Computed values

With r2SCAN-D4//ωB97X-D3(BJ), we obtain for the gas-phase dissociative electron attachment e⁻ + Nb(NtBu)Br3 → NbBr3⁻ + NtBu (remark: not checked against measurements; the double hybrid and the other functionals disagree) a thermochemical threshold energy at 0 K of 3.39 eV. With CCSD(T)//ωB97X-D3(BJ), we obtain for the gas-phase EI fragmentation pathway CClBr + e⁻ → CCl + Br⁺ + 2e⁻ a thermochemical threshold energy at 0 K of 14.25 eV. Calculations on the gas-phase dissociative electron attachment e⁻ + NbCl4(NHMe) → NbCl4⁻ + NHMe with ωB97M-V//ωB97X-D3(BJ) (remark: not checked against measurements) yield a thermochemical threshold energy at 0 K of -0.19 eV. With r2SCAN-D4//ωB97X-D3(BJ), we obtain for the reaction CH2OH(g) + e⁻ → HCHO⁺(g) + H(g) + 2e⁻ (parent molecule: hydroxymethyl radical) (remark: not checked against measurements) a thermochemical threshold energy at 0 K of 12.01 eV. With ωB97M-V//ωB97X-D3(BJ), we obtain for the gas-phase ion-pair formation e⁻ + RhCp(C2Me2)(CO) → Rh(C2Me2)(CO)⁺ + Cp⁻ + e⁻ (C2Me2: 2-butyne) (remark: not checked against measurements) a thermochemical threshold energy at 0 K of 8.36 eV. With PBE0-D3(BJ)//ωB97X-D3(BJ), we obtain for the gas-phase dissociative electron attachment e⁻ + NbCl4(NCO) → NbCl3(NCO)⁻ + Cl (remark: not checked against measurements) a thermochemical threshold energy at 0 K of 0.44 eV. Calculations on the gas-phase dissociative ionization e⁻ + ZrS2 → ZrS + S⁺ + 2 e⁻ with B2GP-PLYP-D3(BJ)//ωB97X-D3(BJ) (remark: not checked against measurements; a ground state's spin is unsure) yield a thermochemical threshold energy at 0 K of 15.44 eV. With r2SCAN-D4//ωB97X-D3(BJ), we obtain for the gas-phase DEA reaction CoH2 + e⁻ → CoH⁻ + H (remark: not checked against measurements; a ground state's spin is unsure) a thermochemical threshold energy at 0 K of 1.50 eV. With ωB97M-V//ωB97X-D3(BJ), we obtain for dissociative electron capture by gaseous SiHFCl to give SiFCl + H⁻ (remark: not checked against measurements) a thermochemical threshold energy at 0 K of 0.94 eV. With PBE0-D3(BJ)//ωB97X-D3(BJ), we obtain for the gas-phase dissociative electron attachment e⁻ + Et2S2 → CH3CH2SSCH2CH2 + H⁻ (parent molecule: diethyl disulfide) (remark: not checked against measurements) a thermochemical threshold energy at 0 K of 3.52 eV. With PBE0-D3(BJ)//ωB97X-D3(BJ), we obtain for the process e⁻ + Nb(SiH3)F4 → NbF4 + SiH3⁻ (dissociative attachment, gas phase) (remark: not checked against measurements) a thermochemical threshold energy at 0 K of 0.41 eV. With B2GP-PLYP-D3(BJ)//ωB97X-D3(BJ), we obtain for the reaction CH2I(g) + e⁻ → CHI⁺(g) + H(g) + 2e⁻ (remark: not checked against measurements) a thermochemical threshold energy at 0 K of 12.90 eV.